Calculated properties

Crystal	Space group	System	Functional	Result
germanium selenide (GeSe)	-	2D sheet, +1.5% biaxial strain in its plane	GGA-PBE	frequency of the lowest Γ-point optical mode (negative values denote imaginary frequencies) 73.36 cm-1
Ta₃VO₁₀ (tantalum vanadium oxide)	Pm	+0.75% biaxial strain in the (100) plane	PET-MAD-S 1.6 (machine-learned potential)	frequency of the lowest Γ-point optical mode (negative values denote imaginary frequencies) -178.0 cm-1
GaAl2	P-3m1	-	GGA-PBEsol	frequency of the lowest Γ-point optical mode (negative values denote imaginary frequencies) 71.84 cm-1
cesium calcium hydride (CsCaH₃)	Pm-3m	+2% biaxial strain in the (111) plane	GGA-PBEsol	frequency of the lowest Γ-point optical mode (negative values denote imaginary frequencies) 105.8 cm-1; ε∞ (isotropic average) 3.606; long-wavelength index of refraction (isotropic average) 1.899; refractive index difference ne − no 0.003
Be₂Zn₃Se₂Te₃	R3m	-	GGA-PBE	frequency of the lowest Γ-point optical mode (negative values denote imaginary frequencies) 34.35 cm-1
hcp silver	-	-1% uniaxial strain along [0001]	PET-OMAD-S (machine-learned potential)	frequency of the lowest Γ-point optical mode (negative values denote imaginary frequencies) 66.85 cm-1
Au-Cd compound Au₃Cd	Pm-3m	-	GGA-PBE	frequency of the lowest Γ-point optical mode (negative values denote imaginary frequencies) 65.03 cm-1
CaCd₂ZnO₄ (calcium cadmium zinc oxide)	Pm	-	SevenNet-0 (machine-learned potential)	frequency of the lowest Γ-point optical mode (negative values denote imaginary frequencies) 64.65 cm-1